First-principles data

Within r²SCAN+rVV10, a slab model of the orthorhombic Pca21 Hf0.5Zr0.5O2 (101) surface (free-standing, 4 cation layers) (polar axis along c, alternating Hf and Zr planes, 1 OH⁻ adsorbed on the positive surface and 1 H⁺ on the negative surface per 37 Å² cell) (remark: not checked against measurements) is found to have a mean bond length in cation plane 1 from the P+ surface of 2.059 Å, a mean bond length in cation plane 2 from the P+ surface of 2.149 Å, a mean bond length in cation plane 3 from the P+ surface of 2.141 Å and a mean bond length in cation plane 4 from the P+ surface of 2.072 Å. Within r²SCAN+rVV10, a free-standing (110) slab of cubic (Fm-3m) HfO2 with 12 cation layers (no adsorbates, symmetry imposed) (remark: not checked against measurements; keeps its phase only while its symmetry is held) is found to have a mean cation–anion bond length in cation layer 1 (numbered from the surface, average of the two faces) of 2.103 Å, a mean cation–anion bond length in cation layer 2 (numbered from the surface, average of the two faces) of 2.177 Å, a mean cation–anion bond length in cation layer 3 (numbered from the surface, average of the two faces) of 2.178 Å, a mean cation–anion bond length in cation layer 4 (numbered from the surface, average of the two faces) of 2.182 Å, a mean cation–anion bond length in cation layer 5 (numbered from the surface, average of the two faces) of 2.181 Å and a mean cation–anion bond length in cation layer 6 (numbered from the surface, average of the two faces) of 2.182 Å.